Computed values

AgZn4Al (space group C2/c, no. 15)
functional: r²SCAN
shortest Zn–Zn bond length: 2.59 Å
nearest-neighbour Ag–Al distance: 2.63 Å

NaPuW2O8 (space group I-4, no. 82)
functional: r²SCAN+U
E_f: -2.60 eV per atom

VFe14Al (space group Cmmm)
functional: r²SCAN
PDOS(EF) of vanadium 3d orbitals per eV per atom of V: 0.48
PDOS(EF) of iron 3d orbitals per eV per atom of Fe: 0.46
PDOS(EF) of aluminum 3p orbitals per eV per atom of Al: 0.33

TlAuUSe3 (space group Cmcm, no. 63)
functional: r²SCAN+rVV10 shifted to the HSE06 gap
calculated excess of the optical onset over the energy gap: 0.56 eV
photon energy at which the direct absorption coefficient reaches 10 μm⁻¹: 2.23 eV
optical absorption coefficient for vertical transitions at a wavelength of 589 nm: 2.3 per μm
theoretical maximum power conversion efficiency of a 0.5 μm thick solar cell from direct absorption: 13.8 %

Zr2Pt9Ga (space group P4/mmm, no. 123)
functional: r²SCAN
per-atom electron population of the occupied Zr(4d) states: 2.9
mean energy of the filled zirconium 4d states measured from the Fermi level: -3.87 eV
per-atom electron population of the occupied Pt(5d) states: 9.0
mean energy of the filled platinum 5d states measured from the Fermi level: -3.62 eV
per-atom electron population of the occupied Ga(4s) states: 1.3
mean energy of the filled gallium 4s states measured from the Fermi level: -6.95 eV

K2S (space group P63/mmc)
functional: r²SCAN+rVV10
E_hull: 41 meV/atom
E_coh per atom: 2.87 eV per atom
ρ: 2.21 g cm⁻³
experiment: K2S (Fm-3m): cohesive energy = 199.9 kcal/mol (experimental atomization energy per formula unit); K2S (cubic, Fm-3m): density = 1.74 g/cm³ (298 K)

Cs2HgF (space group C2/m, no. 12)
functional: r²SCAN+rVV10
density of states at the Fermi energy: 0.54 per eV per atom

Cs2InBi2 (space group C2/m, no. 12)
functional: r²SCAN+rVV10
unscreened plasma energy of the conduction electrons: 0.93 eV
minimum Drude plasma frequency over polarization directions: 0.60 eV
lowest bulk plasmon energy: 8.85 eV
opaque-surface solar absorptance α_sol: 65 %
VLT (10 nm film): 41 %
hyperbolic bandwidth: 0.00 eV